Calculated properties

We ran DFT (r2SCAN) on ordered PbS0.25Te0.75 [R-3m] (R3m-ordered, unlike-pair fraction 12%) and found that its D_calc is 7.907 g/cm³, its average nearest-neighbor distance is 3.183 Å, its unit cell dimension a is 4.522 Å and its lattice parameter c is 88.47 Å.